[r2SCAN+rVV10//rev-vdW-DF2] the reaction Si(CH3)2(OC(CH3)(CHC(CH3)(O)))* → acac* + Si(CH3)2* on Ir(111), acac: acetylacetonate (remark: not checked against measurements): surface reaction energy ΔE, each adsorbate in its own cell = 0.22 eV
[r2SCAN on HSE06 geometries] zinc blende gallium arsenide, As antisite on the Ga site, charge +1, spin 1/2, about Td symmetry, nucleus: As with 4 Ga at 2.45 to 2.46 Å, 3.94 Å from the atom with the most spin, mean of 12 alike: arsenic-75 quadrupolar coupling constant CQ = 9.32 MHz, spin density integrated over the atom's Voronoi cell = 0.010 electrons
[RPBE//rev-vdW-DF2] CH3C(O)CCHC(CCH)CH(CH)CH2 on Ru(10-15) (remark: the same calculation in rev-vdW-DF2 missed its lab check): E_f [CH4(g)/H2O(g)/H2(g) reference] = 12.45 eV
[r2SCAN + SOC + Boltzmann transport with a constant mean free path] B2 ZrRu (space group Pm-3m), r2SCAN lattice parameters and atomic positions (remark: not checked against measurements): Δρ⊥/ρ0 (orbital, averaged over three axes, Bλ = 100 T·nm) = 0.86 %, Δρ⊥/ρ0 (orbital, averaged over three axes, Bλ = 1000 T·nm) = 36 %, orbital Δρ∥/ρ0 averaged over three axes at Bℓ = 100 T·nm = 0.051 %, orbital Δρ∥/ρ0 averaged over three axes at Bℓ = 1000 T·nm = 1.0 %
[PBE0-D3(BJ)//ωB97X-D3(BJ)] reactant complex of the gas-phase ligand exchange Ni(acac)2 + BH3 → NiH(acac) + BH2OC(CH3)(CHC(CH3)(O)), triplet; acac: acetylacetonate (remark: not checked against measurements; a ground state's spin is unsure): relative enthalpy at 298 K (vs. separated reactants) = -103.9 kJ/mol
[r2SCAN+rVV10 + transition-state theory with a kT/h prefactor] Ga dangling bond back-bonded to three N atoms near the Al2O3/Al0.25Ga0.75N(0001) interface, 0.9 Å into the Al0.25Ga0.75N from interface 1, the Ga face, (0001), of Al0.25Ga0.75N against Al2O3, total charge 0, reaction: Ga-H + HF → Ga-F + H2 (remark: one path at one site in one model; an end point may not be fully relaxed; the products have a lower arrangement; not checked against measurements): log10 of the ZPE-corrected reverse rate constant in s⁻¹ at 125 °C = 2.4, log10 of the ZPE-corrected reverse rate constant in s⁻¹ at 400 °C = 6.9
[ωB97M-V without VV10//ωB97X-D3(BJ)] gaseous BBr3(py), name: tribromo(pyridine)boron: electric dipole moment = 8.69 D
[ωB97X-D3(BJ)] transition state of the gas-phase oxygen transfer MoO2Br2 + CO → MoOBr2 + CO2, on the triplet potential energy surface: imag. freq. (abs. value) = 465 cm⁻¹, internuclear distance R(Mo–C) of the additional bond between the two reactant fragments = 2.25 angstrom, Mayer bond order of the additional Mo–C bond between the two reactants = 0.34, sum of Hirshfeld charges on the atoms of the first reactant = -0.18 e, net unpaired spin population on the atoms from the first reactant = 1.76
[r2SCAN+rVV10] α-quartz SiO2(0001) with 9.7 F per nm², etch step (*O)2SiF2 + ClF3(g) → (*O)SiF3 + *OClF2 (ClF3 breaking the Si-O back bond), surface area of 1.44 nm² per cell (remark: not checked against measurements; other bonds change too): reaction energy from the separated reactants to the product = 0.40 eV
[HSE06 + Boltzmann transport with a constant mean free path] ScRu2 (space group P63/mmc), r2SCAN structure (remark: the same calculation in r2SCAN missed its lab check; so anisotropic that a polycrystal's value can lie far from the mean): nH(295 K) from the magnitude of the mean Hall coefficient = 9.52 ×10²² cm⁻³, Hall mobility per nm of mean free path at 295 K = 0.595 cm² V⁻¹ s⁻¹
[B3LYP-D4/C-PCM with no outer waters] aqueous [Ta(SO4)2(OH)(H2O)3], dodecahedral, singlet, ligand bound by 4 sulfuryl O; ligand, in any protonation state: sulfate: shortest bond length from Ta to the ligand's sulfuryl O = 2.071 Å, longest bond length from Ta to the ligand's sulfuryl O = 2.148 Å, Ta–OH distance = 1.901 angstrom, shortest Ta–O(aqua) bond length = 2.184 angstrom, largest Ta–Ow bond distance = 2.212 angstrom
[GGA-PBEsol] Si/C co-substituted wurtzite Al0.67Sc0.33N (2.08% of cation sites Si, 2.08% of anion sites C), fully relaxed Al31Sc16SiCN47 supercell, one special quasi-random structure: longitudinal acoustic velocity along c (open circuit) = 8.49 km s⁻¹
[harmonic transition-state theory on optB88-vdW//rev-vdW-DF2] Si2H6* → 2 SiH3* on Mo(111) (remark: the same calculation in rev-vdW-DF2 missed its lab check on barriers; it probably has a faster way to split): log10(k1/s⁻¹), forward step, T = 200 °C = 12.0, log10(k1/s⁻¹), forward step, T = 300 °C = 12.1, log10(k1/s⁻¹), forward step, T = 400 °C = 12.2, log10 of the reverse rate coefficient in s⁻¹ per surface site at 300 °C, for unit coverages of the reacting species = -12.8, log10 of the reactive sticking coefficient at 300 °C = 0.0
[r2SCAN+rVV10 with PBEsol's Born charges and ε∞] rutile-structured TiO2, (111) film strained to take up 50% of its lattice mismatch with WO2, single-domain C2/c phase, ideal rutile frame with a ≤ b, at 0 K and constant strain (remark: this method missed its lab check; undoped rutile TiO2 comes out much too soft): minimum eigenvalue of the total (electronic + ionic) dielectric tensor = 99.5, median eigenvalue of the static permittivity tensor εs = 115, ε_static (largest eigenvalue) = 236
[r2SCAN+rVV10] a free-standing (010) film of 6 cation layers cut from polar orthorhombic (Pca21) HfO2, polar axis c, with 2 HF taken up on each face per 26 Å² cell (remark: not checked against measurements): deviation of the cation interplanar spacing d_1,2 from its bulk value (planes indexed from the surface, averaged over the two film surfaces) = -0.3 %, deviation of the cation interplanar spacing d_2,3 from its bulk value (planes indexed from the surface, averaged over the two film surfaces) = 0.1 %, deviation of the cation interplanar spacing d_3,4 from its bulk value (planes indexed from the surface, averaged over the two film surfaces) = 0.0 %
[binary-encounter-Bethe (BEB) theory on Hartree-Fock orbitals with an ωB97M-V threshold] gaseous Al(NCO)2, name: bis(isocyanato)aluminium (remark: not checked against measurements): total ionization cross section at an incident electron energy of 10 eV = 0.186 Å², total ionization cross section at an incident electron energy of 12 eV = 0.434 Å², total ionization cross section at an incident electron energy of 15 eV = 1.33 Å², total ionization cross section at an incident electron energy of 20 eV = 3.04 Å², total ionization cross section at an incident electron energy of 30 eV = 6.33 Å², total ionization cross section at an incident electron energy of 50 eV = 9.37 Å²
[r²SCAN] LaIrIn2 (space group Cmcm), r2SCAN structure, axes a < c < b: ballistic conductance per unit area across the (001) plane = 0.425 ×10¹⁵ S/m², ballistic conductance per unit area across the (100) plane = 0.382 ×10¹⁵ S/m², ballistic conductance per unit area across the (010) plane = 0.362 ×10¹⁵ S/m², ballistic conductance per unit area across the (110) plane = 0.388 ×10¹⁵ S/m², ballistic conductance per unit area across the (101) plane = 0.401 ×10¹⁵ S/m², ballistic conductance per unit area across the (011) plane = 0.425 ×10¹⁵ S/m²
[ωB97M-V//ωB97X-D3(BJ)] gas-phase dissociative ionization e⁻ + WO2(NMe2)2 → WO2(NMe2)⁺ + NMe2 + 2 e⁻ (remark: not checked against measurements): thermodynamic threshold energy at 0 K = 12.03 eV
[scalar-relativistic PBE0] La + Au system (two neutral atoms in free space), lowest state found, E(AB) − E(A) − E(B) (remark: not checked against measurements): interaction energy at a separation of 0.9 Å = 553.3 eV, interaction energy at a separation of 1 Å = 342.6 eV, interaction energy at a separation of 1.1 Å = 213.4 eV, interaction energy at a separation of 1.2 Å = 134.3 eV, interaction energy at a separation of 1.3 Å = 85.16 eV, interaction energy at a separation of 1.4 Å = 54.16 eV
[GGA-PBEsol] the (21-32) twin boundary in hcp Os (remark: the same calculation in r2SCAN missed its lab check): EGB = 2.683 J m-2
[r2SCAN on r2SCAN+rVV10 geometries] clean α-Al2O3(0001) surface, Ge atom (in Cl3Ge; bonded to 3 Cl, and to O of the surface) of reacted GeCl4 (split into Cl3Ge (on Al and O) and Cl (on Al)), 0.73 nm⁻² coverage (remark: other products may be lower): Ge Bader charge (ground state) = 2.07 e
[RPBE on rescaled rev-vdW-DF2 geometries] Cl-substituted NiSi2(111) (Si-terminated, one Si → Cl, site depth 3.0 Å) (remark: the same calculation in rev-vdW-DF2 missed its lab check on pure metals): formation energy of substitutional Cl on the Si site relative to HCl(g) − 1/2 H2(g) and Si(s) = 3.34 eV, segregation energy relative to the equivalent site 4.6 Å below the surface (negative if this site is favored) = -0.12 eV
[r2SCAN+rVV10] one Mo atom on free-standing pristine monolayer 1H-MoS2, at 6% biaxial tension (remark: this method missed its lab check; may not be converged): transition-state energy for penetration relative to the free atom = -1.93 eV, energy relative to bulk Mo at the transition state for passing through = 4.07 eV
[HSE06 ΔSCF on r2SCAN geometries] InGaZnO4 in a low-density amorphous state at 5.53 g/cm³, nearest metal to an H on metal at interstitial H (charge -1) (remark: not checked against measurements; a learned potential made the glass; some sites include a lasting rearrangement of the glass; most sites probably have a lower form): site-to-site variation (1σ) in the In 3d core-level shift across the 9 sites where the atom in question is In = 0.23 eV, site-to-site variation (1σ) in the Zn 2p core-level shift across the 15 sites where the atom in question is Zn = 0.28 eV
[r2SCAN+rVV10] orthorhombic Pca2_1 Hf0.5Zr0.5O2 doped with Ge on 3.12% of the cation sites, with uncompensated vacancies on 1.56% of the O sites, cell relaxed to zero stress, single Zr16Hf15GeO63 SQS, all units switched together through Pbcm, oxygen penetrating the cation planes: average anion displacement relative to the cations = 0.716 angstrom, path-averaged effective charge of an anion = -2.05 e
[r2SCAN+rVV10] α-AlF3(01-12) decorated with a single added AlF3 unit, ligand transfer F* + NbCl5 → Cl* + NbFCl4, which hands Cl to the added Al atom (originally bonded to 5 F), surface area of 1.92 nm² per cell: d(Cl–Al) of the new bond in the product = 2.06 angstrom
[a collision-limit estimate on r2SCAN-D4//PBE0-D3(BJ)] gas-phase reaction Ti(NMe2)3(OiPr) → Ti(NMe2)2(OiPr) + NMe2 (remark: not checked against measurements): log10 of the upper limit to the high-pressure-limit rate constant (s⁻¹) at 200 °C = -14.8, log10 of the upper limit to the high-pressure-limit rate constant (s⁻¹) at 300 °C = -8.7, log10 of the upper limit to the high-pressure-limit rate constant (s⁻¹) at 400 °C = -4.4
[B2GP-PLYP-D3(BJ)//ωB97X-D3(BJ)] the gas-phase dissociation RhCp(PMe3) → RhCp + PMe3 (remark: not checked against measurements; a ground state's spin is unsure): D_0 = 2.14 eV
[ωB97M-V without VV10//ωB97X-D3(BJ)] gaseous V(O)Me, name: methyloxovanadium (remark: not checked against measurements): static isotropic electronic polarizability α_iso = 8.34 Å^3
[HSE] 4H-silicon carbide (space group P63mc), interstitial F paired with interstitial F, 4H polytype, charge -1, spin 1/2, about Cs symmetry, nucleus: Si with 4 C at 1.85 to 1.89 Å, 4.36 Å from the atom with the most spin, mean of 2 alike (remark: this charge is never the stable one; the isotropic part lacks core polarization): ²⁹Si HFC Axx (principal value of smallest magnitude) = -15.3 MHz, ²⁹Si A-tensor principal component of second-largest magnitude = -15.5 MHz, largest-magnitude principal component of A(²⁹Si) = -21.9 MHz
[RPBE//rev-vdW-DF2] Al(CH3CH(CH2)CH3)3Br(ad) → Al(CH3CH(CH2)CH3)3(ad) + Br(ad) on Al3Ta(110) (Al-terminated) (remark: this method puts whole depositions too far uphill): surface reaction energy ΔE, each adsorbate in its own cell = 0.27 eV
[r2SCAN+rVV10] fluorosilicate glass (SiOF) with 7% F (modelled as Si36F8O68), reaction Si-F + HBr → Si-Br + HF of one molecule with one Si-F bond, at one 1.58 Å bond picked as typical, with the attacked Si bonded to F at 1.58, O at 1.60, O at 1.60 and O at 1.63 Å, and the leaving F to 1 Si (remark: the glass is a bond-switching model): zero-point energy correction to the pre-reaction complex energy (relative to the free gas and the empty glass) = 0.04 eV, ZPE correction to the TS energy (relative to the gas-phase molecule and the empty glass) = 0.00 eV, ΔZPE of reaction (free gas + empty glass → reacted glass + gas-phase by-product) = 0.04 eV